Calculated properties

formula, space group, system, functional, εzz (z normal to the (0001) plane) [%]
hexagonal WSi2, P6222, -3% equibiaxial strain in (0001), PBE, 2.240
Mn2P2S3Se3, R3, +2% equibiaxial strain in (0001), rev-vdW-DF2, -1.096
Nb2C, P-3m1, +1.6% equibiaxial strain in (0001), PBEsol, -0.998
Al2PbCeO6, R32, -1.2% equibiaxial strain in (0001), PBE, 0.644
Ga3InAl2As6, P31m, -0.8% equibiaxial strain in (0001), PBEsol, 0.362
SnPbSbCl, R3m, +2% equibiaxial strain in (0001), PBEsol, -2.947
Al3Ga5Se8, P3m1, +1% equibiaxial strain in (0001), PBE+D3(BJ), -0.574
MoZrS4, P-6m2, +3% equibiaxial strain in (0001), rev-vdW-DF2, -1.181
Pt4S3Se5, P3m1, -1.6% equibiaxial strain in (0001), PBE+D3(BJ), 2.541
Bi2NdLa, R-3m, -3% equibiaxial strain in (0001), PBE, 2.659
HfFe2BaO6, R3, -3.6% equibiaxial strain in (0001), PBEsol, 3.310
δ1-MoN, -, -3% equibiaxial strain in (0001), PBEsol, 1.949
TaNbS2Se2, P3m1, -1.5% equibiaxial strain in (0001), PBE+D3(BJ), 0.528
VMoS3Se, P3m1, -3.6% equibiaxial strain in (0001), PBE+D3(BJ), 1.620
VNbTaZrC4, R3m, +1% equibiaxial strain in (0001), PBEsol, -0.692
Cr2VWMn4, R-3m, +0.75% biaxial strain in the (0001) plane, PBEsol, -0.761
AlInScN3, P3m1, +1% equibiaxial strain in (0001), PBEsol, -0.455
GaAl5P6, P31m, -0.8% equibiaxial strain in (0001), PBE, 0.378
GaInNSb, P3m1, +0.5% equibiaxial strain in (0001), PBEsol, -0.360
AlGaN2, P3m1, +4.5% equibiaxial strain in (0001), PBEsol, -2.458
MoZrN2, P-6m2, +0.5% equibiaxial strain in (0001), PBEsol, -0.521
Ti2SiPb, P-6m2, -1% equibiaxial strain in (0001), PBEsol, 0.965
hcp Cu, -, +2% equibiaxial strain in (0001), PBEsol, -1.516
SnAgAu2, P-6m2, +0.8% equibiaxial strain in (0001), r2SCAN, -0.860
Bi2AgCoY2, R3m, +2% equibiaxial strain in (0001), PBEsol, -1.526
InSc2YN4, R3m, -0.75% equibiaxial strain in (0001), PBE, 0.366
Cu3BiS3, R-3, -1.6% equibiaxial strain in (0001), PBEsol, 1.420
3R-MoSe2, -, +1.5% equibiaxial strain in (0001), PBE+D3(BJ), -0.918
Nb5TaN6, P-62m, -1.6% equibiaxial strain in (0001), PBEsol, 0.903
MnNbSi, P-62m, -1.5% equibiaxial strain in (0001), PBEsol, 2.156
SnSi4C5, P3m1, +0.75% equibiaxial strain in (0001), PBEsol, -0.188
Nb2O3Se, P3m1, -1.5% equibiaxial strain in (0001), PBE+D3(BJ), 0.616